| compound | case | theory | remark | mean net atomic charge (Bader) after modification, surface Al with 1 added O neighbors [e] | mean Al–Al back-bond length before modification, for back bonds that stay intact, surface Al bonded to 1 of the added O [Å] | mean interatomic distance along intact Al–Al back bonds in the modified surface, for surface Al binding 1 added O [Å] |
|---|---|---|---|---|---|---|
| Al(111) slab, initially bare, with O surface coverage of 21.8 atoms per square nanometre | periodic surface cell, 0.83 nm² in area | r2SCAN+rVV10 | a rebuilt layer, which a real surface needn't reach | 0.61 | 2.826 | 2.865 |